* aqueous cleavage of the Si-O bond of SiF3-OB(OH)3⁻ (a cluster model of borosilicate glass) by water, model with 3 extra explicit waters, reacting associatively in pure water: r2SCAN-D4/SMD//B3LYP-D4 (remark: this method missed its lab check; the change with temperature is unreliable; rough, as its top isn't a saddle) log10 of the reaction rate per bond in 1/s from the Eyring equation for pure water at 80 °C 8.5, log10 of the reaction rate per bond in 1/s from the Eyring equation for pure water at 160 °C 7.7
* bare Cu(111) surface, reaction Ta(NMe2)5 → Ta(NMe2)4* + NMe2* (Ta(NMe2)5 = pentakis(dimethylamido)tantalum) at a full inhibitor layer of acetic acid (bound by AcOH → C2H3O2* + ½ H2; 6.7 per nm²), 1.48 nm² supercell: rev-vdW-DF2//r2SCAN+rVV10 (remark: not checked against measurements; a product has no bond to the surface, and might desorb; a surface atom is drawn up, over an unknown barrier; the inhibitors move aside, over an unknown barrier) ΔE, separated reactants → adsorbed products 1.72 eV
* CrB-type vanadium monoboride in No. 63: r2SCAN (VASP) (remark: not checked against measurements) ballistic-limit conductance per cross-sectional area, current crossing the (111) plane 0.531 ×10¹⁵ S/m², direction-averaged specific Sharvin conductance 0.563 ×10¹⁵ S/m²
* the gas-phase dissociative electron attachment e⁻ + PtCl4 → PtCl3⁻ + Cl: B2GP-PLYP-D3(BJ)//ωB97X-D3(BJ) (remark: not checked against measurements) thermodynamic threshold (T = 0 K) -2.20 eV